DFT results

crystal; theory; remark; ΔV_th [V]; extra thickness [Å]; ΔE per cation vs. crystalline oxide [eV]
a-SiO2/largely crystalline HfO2 with a mixed CaO_x–UO_x layer (50% Ca, 50% U); DFT (r2SCAN); a learned potential made the glass; -0.321; 3.023; -0.268
amorphous SiO2/largely crystalline HfO2 with an oxide layer of 50% Lu and 50% Y; DFT (r2SCAN); a learned potential made the glass; -0.373; 2.510; 0.069
a-SiO2/largely crystalline HfO2 with a dipole layer of In oxide dosed at 3.6×10¹⁴ cations cm⁻²; DFT (r2SCAN); "a learned potential made the glass; this method failed its lab check"; -0.152; 1.203; 0.361
a-SiO2/largely crystalline HfO2 with a mixed PbO_x–VO_x layer (75% Pb, 25% V); DFT (r2SCAN); a learned potential made the glass; -0.784; 3.214; -0.501